Calculated properties

With HSE06, we obtain for Ca3Li8N12Si4Sr3 [P2] a calculated energy gap of 3.36 eV.
With G0W0 with spin-orbit coupling, we obtain for Al2SbAs [Pmm2] a calculated energy gap of 1.43 eV.
With HSE06 with spin-orbit coupling, we obtain for AgGaSeTe [I2_12_12_1] a calculated energy gap of 1.13 eV.
Calculations on BiIn2SbS6 [Pmn21] with HSE06 yield a calculated energy gap of 2.14 eV.
With HSE06, we obtain for As2Cd2Se3Sr4 [P-3m1] a calculated energy gap of 1.40 eV.
Calculations on K4CaUSi4O14 [P-4n2] with HSE06 yield a calculated energy gap of 4.24 eV.
With G0W0 with spin-orbit coupling, we obtain for Zn2Be8Se7S3 [P1] a calculated energy gap of 4.78 eV.
Calculations on ordered In0.5Al0.5N [P1] with r2SCAN+rVV10 yield a calculated energy gap of 1.78 eV. Experiment gives In0.5Al0.5N (alloy, wurtzite, P63mc) an optical gap of 2.56 eV (film, sputtered on sapphire, degenerate n-type 10^20-10^21 cm-3, Burstein-Moss shifted).
With HSE06, we obtain for BaFeN2 [Cmce] a calculated energy gap of 1.45 eV.
Calculations on BeS20Zn20 [P1] with r²SCAN yield a calculated energy gap of 2.46 eV.
With r2SCAN+U, we obtain for Mo2O26W4Y5 [P-1] a calculated energy gap of 0.93 eV.
Calculations on ZnTiN2 [P21] with r2SCAN+rVV10 yield a calculated energy gap of 1.74 eV.
With r²SCAN, we obtain for AcP [Fm-3m] a calculated energy gap of 0.39 eV.
Calculations on B12FHfN2Sc8 [P-3m1] with r²SCAN yield a calculated energy gap of 0.00 eV.
With HSE06, we obtain for InIr(BO3)2 [R-3] a calculated energy gap of 3.84 eV.
With HSE06, we obtain for O6PbSbTa [P312] a calculated energy gap of 3.13 eV.